Computed values

* the gas-phase dissociation CoO⁺ → Co⁺ + O: ωB97M-V//ωB97X-D3(BJ) (remark: not checked against measurements; unsure, as CCSD(T) disagrees) dissociation energy at 0 K 2.62 eV